First-principles data

compound, symmetry, system, theory, calculated E_g (direct) [eV], lab value
ZnO, -, -, r2SCAN+D3(BJ), 1.194, band gap = 3.44 eV
Cu₂InAlO₄, P-3m1, "(0001) in-plane biaxial strain of +1.6%, no out-of-plane cell relaxation", HSE03, 2.991, -
GaB₃N₃P, Pmm2, at p = 8 GPa, GLLB-SC, 2.618, -
In2GaAl2P5, Cm, "+2.25% biaxial strain in the (100) plane, other dimensions held", GLLB-SC, 2.555, -